Calculations on EuZn2As2 [P-3m1] with r²SCAN yield an imaginary part of the interband dielectric function at 0.5 eV of 8.5, an imaginary part of the interband dielectric function at 0.75 eV of 6.3, an imaginary part of the interband dielectric function at 1 eV of 5.9, an imaginary part of the interband dielectric function at 1.25 eV of 3.7, an imaginary part of the interband dielectric function at 1.5 eV of 3.0 and an imaginary part of the interband dielectric function at 2 eV of 4.3.
With r²SCAN+rVV10, we obtain for Rb3TlTh2S6 [C2/m] an effective mass of electrons of 0.98 m_0.
With r²SCAN, we obtain for Ba2AgTeO6 [Fm-3m] a computed energy gap including spin-orbit interaction of 0.00 eV.
With r²SCAN, we obtain for V2MoMn [Fm-3m] a volume of 13.7 Å³ per atom.
Calculations on barentsite (Na7Al(CO3)2(HCO3)2F4) with r²SCAN yield a Vzz(Al) of -0.62 ×10²¹ V/m², an EFG asymmetry parameter η at the Al site of 0.80, an abs(CQ) for Al of 2.18 MHz, a position of the highest-frequency peak in the aluminum NQR spectrum of 0.597 MHz, a Vzz(H) of 1.87 ×10²¹ V/m² and an EFG asymmetry parameter η at the H site of 0.22.
Calculations on Co3AuN [Pm-3m] with r²SCAN yield a computed band gap Eg of 0.00 eV.
With r²SCAN, we obtain for Sc8AsP3Te4 [R-3m] a reflectance at 450 nm of 32 %, a reflectance at 550 nm of 33 %, a reflectance at 633 nm of 35 % and a reflectance at 650 nm of 35 %.
Calculations on Na2YPaSe4 [P2/m] with r²SCAN+rVV10 yield a heat of formation of -1.73 eV per atom.